Computed values

Q: What does r²SCAN give for tetragonal BaIr2Si2 (I4/mmm, no. 139)?
A: The volume is 20.5 Å³/atom.

Q: What does r2SCAN+U give for NiFe2O4 (Pmma)?
A: The volume is 10.5 Å³/atom.